At the r²SCAN level, Mn2IrCo in C2/m (at 7.5 GPa) (remark: not the ground state) shows a calculated energy band gap of 0.00 eV. At the LDA level, monoclinic HfPtS4 in P2/m, #10 ((100) biaxial strain, ε = -2.4%) shows a calculated energy band gap of 0.48 eV.